DFT results

Gd3AlN (No. 221) by DFT (r2SCAN) => heat of formation -0.95 eV/atom